Calculated properties

According to DD-PBE0 on HSE06 geometries, a defect pair of a scandium dopant on a gallium site and a native nitrogen interstitial in wurtzite gallium mononitride in No. 186 (charge 0, spin 1/2, about C1 symmetry, nucleus: Ga with 4 N at 1.92 to 1.94 Å, 2.75 Å from the atom with the most spin) has a ⁶⁹Ga quadrupolar coupling constant CQ of 19.9 MHz and a ∫(ρ↑ − ρ↓) dV over the atom's Voronoi cell of 0.029 electrons.